First-principles data

Zr4CN [I-4m2]
functional: N12
DOS near EF (about ±0.2 eV): 0.537 states/eV per atom

CuNiO2 [C2/c]
functional: r2SCAN
DOS near EF (about ±0.2 eV): 0.323 states/eV per atom
near-EF spin polarization: 95.81 %
largest local spin magnetic moment μ_spin: 1.049 μB

TiTaFeIr [F-43m]
functional: LDA
DOS near EF (about ±0.2 eV): 0.870 states/eV per atom
mean carrier speed at the Fermi energy: 3.423 10⁵ m/s
near-EF spin polarization: 32.37 %
largest local spin magnetic moment μ_spin: 1.379 μB

Ta2In2C [R-3m], on the lattice of Zr2In2C
functional: r2SCAN
DOS near EF (about ±0.2 eV): 0.397 states/eV per atom

Hf2S3 [No. 12]
functional: LDA
DOS near EF (about ±0.2 eV): 0.384 states/eV per atom

YPdAl5 [No. 123], under uniaxial strain of +1% in the [100] direction, other dimensions fixed
functional: r2SCAN+D3(BJ)-ATM
DOS near EF (about ±0.2 eV): 0.286 states/eV per atom
elastic strain energy: 1.162 meV per atom
uniaxial stress (tension positive): 2.049 GPa

SrMoCO2 [P4/mmm]
functional: r2SCAN
remark: doubtful
DOS near EF (about ±0.2 eV): 0.405 states/eV per atom

Ba2IrO6 [Fm-3m], +1.5% biaxial strain in the (110) plane
functional: r2SCAN
DOS near EF (about ±0.2 eV): 0.654 states/eV per atom
elastic strain energy: 2.100 meV per atom
mean in-plane stress σ∥ (positive = tensile): 1.454 GPa